NaLi5 (P-62m) by LDA -> bulk modulus K 14 GPa
rhombohedral BeZn3TeS3 (R3m) by GAM -> bulk modulus K 58 GPa